{"compound": "monoclinic Y2Mo3O12", "space_group": "No. 15", "system": "temperature: 300", "method": "PBEsol", "relative contribution of four-phonon processes to the scattering of heat-carrying modes at 300 K, from the Boltzmann transport equation with the PBEsol functional [%]": 8.9, "Λ50 (PBEsol phonon BTE, 300 K) [nm]": 9.2}